First-principles data

| Formula | Symmetry | Functional | Remark | Energy relative to the composition-weighted average of Cd4SSeTe2 and Zn4SSeTe2 in their R3m forms [meV atom⁻¹] |
|---|---|---|---|---|
| ZnCd7S2Se2Te4 | Pm | HSE03 | doubtful: it includes the strain energy of another functional's geometry | -2.398 |